Calculated properties

| compound | symmetry | case | theory | remark | surface energy [J/m²] |
|---|---|---|---|---|---|
| Hf2ZnN(150) surface | Cmcm | - | r2SCAN meta-GGA | - | 1.8 |
| LiCu5P2S8(001) surface | Pm | - | r2SCAN meta-GGA | - | 0.3 |
| Hf2BP | P63/mmc | (10-10) surface | r2SCAN meta-GGA | - | 1.9 |
| Mg2CdZn2S5(001) surface | I-4m2 | - | r2SCAN meta-GGA | - | 0.7 |
| barium oxide(110) surface | I4_1md | - | r2SCAN meta-GGA | - | 0.6 |
| Ba5Ga2(100) surface | Ibam | - | GGA-PBEsol | - | 0.5 |
| Ba2PdAu2(010) surface | Cmcm | - | r2SCAN meta-GGA | - | 0.3 |
| Al2Si2O7 | Pnma | (001) surface | r2SCAN meta-GGA | - | 1.1 |
| Sb7Te(10-11) surface | R3m | - | r2SCAN+D4 | - | 0.3 |
| PdAuBi(11-20) surface | P6_3/mmc | - | r2SCAN+rVV10 | perhaps lowered by a distortion | 0.7 |
| MgZr3N(110) surface | Pm-3m | - | r2SCAN meta-GGA | - | 2.0 |
| H-type La2Si2O7 | P-1 | (100) surface | r2SCAN meta-GGA | perhaps lowered by a distortion | 0.8 |